Crystal	Symmetry	Functional	Remark	top zone-centre optical mode [1/cm]
MgZnO$_{2}$	R$\bar{3}$m	DFT-HSE06	without LO-TO splitting	564